First-principles data

formula & symmetry & functional & formation energy [eV atom⁻¹] \\
\hline
AlBGa$_2$N$_4$ & Pm & MACE-MPA-0 (machine-learned potential) & -0.72 \\
GePt$_2$Si$_3$Ti$_4$ & Amm2 & PBEsol & -0.90 \\
B$_2$Mo$_3$ & P4/mbm & r2SCAN+rVV10 & -0.41 \\
Hf$_3$Ni & I4/mmm & PET-OMat-S (machine-learned potential) & 0.03 \\